First-principles data

The initial uptake of bis(ethylcyclopentadienyl)ruthenium after the inhibitor bis(dimethylamino)dimethylsilane (100 Pa; a full layer wherever it stays) on bare Ru(0001) against amorphous Si$_{3}$N$_{4}$ having 4.3 NH$_{2}$ and 4.3 NH sites per nm² (precursor pressure of 10 Pa) was studied in transition-state theory on r²SCAN+rVV10 (no better than guessing on published processes) (remark: this method missed its lab check on sticking probabilities; first steps on ideal surfaces, not a film's selectivity; one patch of a glass that a learned potential made; the slab has a lower form; this approach missed its lab check on selectivity; uptake on Ru(0001) is rough; uptake on Si3N4 is rough), where its log10 of the uptake rate on Ru(0001) over that on Si3N4 (150 °C) equals 19.3, its log10 of the uptake rate on Ru(0001) over that on Si3N4 (250 °C) equals 15.6 and its log10 of the uptake rate on Ru(0001) over that on Si3N4 (350 °C) equals 13.1.